Task: estimate the DD-r²SCAN result for a defect pair of a substitutional Cu impurity at the Zn site and an O-site vacancy (Cu_Zn–V_O) in wurtzite ZnO [P6_3mc, hexagonal] (net spin 0 μB at charge +1 and 1 μB at charge 0) (remark: a lower electronic state was found; one charge is never the lowest (negative U); such values missed their lab check).
Answer: ΔE_rel at q = +1, initial geometry q = 0 2.53 eV

Q: What does LAK on r²SCAN geometries give for an O atom (bonded to 1 In and 2 Zn; 3.90 Å from the defect) at interstitial H (charge -1; as a hydroxyl; nearest metals Zn at 2.4 Å, Zn at 2.4 Å, Zn at 2.7 Å, Zn at 2.8 Å and Zn at 2.9 Å) in amorphous In-Zn oxide (In:Zn = 1:3) (remark: such values missed their lab check; a learned potential made the glass; it may ionize in a larger cell; metals trap two of the electrons, and in HSE06 such forms are almost never as stable as charge +1; includes a lasting rearrangement of the glass)?
A: The nuclear quadrupole coupling constant C_Q of ¹⁷O is 4.15 MHz.

Task: estimate the RPBE ΔSCF on r²SCAN+rVV10 geometries result for a Si atom (bonded to N and 3 C) of intact adsorbed SiMe3(NMe2) on pristine Pd(111) (coverage 0.95 per nm²) (remark: not checked against measurements).
Answer: core-level Si 2p3/2 binding-energy shift (relative to Si bonded to N and 3 C in gaseous SiMe3(NMe2), after adding the adsorbate-free surface's work function) -0.06 eV

Task: estimate the r²SCAN with HSE06 band edges result for a substitutional In impurity at the Ti site (In_Ti) in rutile TiO2 (in the growth that favours it most, with chemical potentials relative to the elements of -3.01 eV for In and -7.76 eV for Ti) (remark: not checked against measurements).
Answer: formation energy at the VBM for charge state +1 1.93 eV

Q: What does PBEsol ΔSCF on r²SCAN+rVV10 geometries give for an O atom (in CHO2; bonded to C, and to Y of the surface) of reacted HCOOH (split into CHO2 (on Y) and H (on O)) on surface-hydroxylated bixbyite-structured Y2O3(111) bearing 3.1 bridge-bonded OH per nm² (coverage 0.52 per nm²) (remark: its lab check passed, but had no case like this; other products may be lower)?
A: The E_B(O 1s) (adsorbate-free surface E_vac = 0, calibrated to one experimental line) is 536.32 eV and the XPS chemical shift of O 1s from the substrate component is 3.17 eV.

Q: What does a mean-field microkinetic model on optB88-vdW//rev-vdW-DF2 (worse than guessing on published processes) give for thermal ALD of TiSi on Si-terminated TiSi(210) (axes b < c < a) from Ti(C6H6)2, then SiH4, then H2 (doses: 10 Pa for 2 s then 100 Pa for 10 s then 100 Pa for 10 s, with 5 s purges) (remark: this model missed its lab check; the model has no sink for the precursor's carbon, so any that stays limits growth; no growth of TiSi, with solid SiC favoured; that may be false, as this functional puts deposition too far uphill)?
A: The net Si deposition per ALD cycle at 100 °C is 0.00 atoms/nm², the net Ti deposition per ALD cycle at 100 °C is 0.00 atoms/nm², the net Si deposition per ALD cycle at 200 °C is 0.00 atoms/nm², the net Ti deposition per ALD cycle at 200 °C is 0.00 atoms/nm², the net Si deposition per ALD cycle at 300 °C is 0.10 atoms/nm² and the net Ti deposition per ALD cycle at 300 °C is 0.051 atoms/nm².

Q: What does HSE06 ΔSCF on r²SCAN+rVV10 geometries give for a Si atom (in C5H16NSi2; bonded to N and 3 C) of reacted SiMe3(NHSiMe3) (split into C5H16NSi2 (on N and Si) and CH3 (on Si)) on bare β-Si3N4(0001) (coverage 0.67 per nm²) (remark: its lab check passed, but had no case like this; the surface is metastable, as it has a lower form; other products may be lower)?
A: The E_B(Si 2p3/2) (adsorbate-free surface E_vac = 0, calibrated to one experimental line) is 107.09 eV and the XPS chemical shift of Si 2p3/2 from the substrate component is 0.28 eV.

Task: estimate the r²SCAN+rVV10 result for the band of the C-H stretch of CH3 bonded to N (one mode per cell) at the reacting site after the step SiMe3(NMe2) → SiMe3* + NMe2* on clean low-quartz SiO2(0001) terminated by siloxane bridges (1.4 nm² cell) (remark: the product may have lower forms).
Answer: ⟨d⟩ of the stretching bonds 1.085 Å and Cartesian interatomic force constant along the bond 31.5 eV/Å²